We ran LDA on magnesium mercury zinc telluride (MgHg2Zn2Te5) in Imm2, No. 44 and found that its formation energy is -0.37 eV/atom.
We ran MACE-MPA-0 (machine-learned potential) on Ge9Si in Cm, No. 8 and found that its bulk modulus B0 is 75 GPa.
We ran HSE06 on CuFSeSr in P4/nmm, No. 129 (-2% axial strain in the [110] direction) and found that its mean strain normal to the load axis is 0.741 %.
When Ge2SiSn in P3m1, No. 156 (pressure: 6 GPa) is calculated with r2SCAN, the cell parameter a is 3.998 Å, the length of lattice vector c is 6.668 Å, the ρ is 5.254 g/cc, the average nearest-neighbor distance is 2.436 Å, the minimum distance from Ge to its nearest neighbors is 2.406 Å and the distance from Ge to its farthest first-shell neighbor is 2.518 Å.
When the Zr-Au-Zn compound ZrAuZn4 in P6/mmm, No. 191 is calculated with PET-OMAD-S (machine-learned potential), the mean atomic volume is 15.6 Å^3/atom.
When Be3CdSe3Te in R3m, No. 160 is calculated with r2SCAN, the softest optical mode frequency at q = 0 (negative if unstable) is 77.00 1/cm.
When C4PtSi4Sn in P3m1, No. 156 is calculated with optB88-vdW (remark: doubtful: it includes the strain energy of another functional's geometry), the formation energy is 0.01 eV/atom.
We ran r2SCAN on B3 AlP (-2.4% (111) biaxial strain) and found that its mean atomic volume is 19.8 Å^3/atom.
When gallium indium arsenide (GaInAs2) in R-3m, No. 166 is calculated with PBEsol, the ρ is 6.751 g/cc, the average nearest-neighbor distance is 2.700 Å, the cell parameter a is 3.878 Å, the length of lattice vector c is 18.94 Å and the mean In-site bond distance (CN = 6) is 2.826 Å.
When NbSSb in Immm, No. 71 is calculated with PBEsol, the softest optical mode frequency at q = 0 (negative if unstable) is -110.8 1/cm.
We ran HSE12s on FNaPbTe in P4/nmm, No. 129 (pressure: 6 GPa) and found that its calculated minimum direct energy gap is 2.042 eV.
We ran MACE-MPA-0 (machine-learned potential) on FeB-type SiTi and found that its mean atomic volume is 14.7 Å^3/atom.